First-principles data

formula, symmetry, functional, result
CaY2Pt2Au, I4mm, PET-MAD-S 1.6 (machine-learned potential), VRH shear modulus G 32.21 GPa; Young's modulus E in the Hill approximation 84.38 GPa; maximum phonon frequency at Γ (simulation cell) 202.9 cm⁻¹; mixing energy relative to CaY2Au3 and CaY2Pt3 in the P4/mmm structure -1.416 meV atom⁻¹; ν_VRH 0.310; polycrystalline P-wave velocity 3.399 km s⁻¹
Ca3Hf2PbO9, "P-3m1, #164", DFT (PBEsol), computed bandgap energy 2.8 eV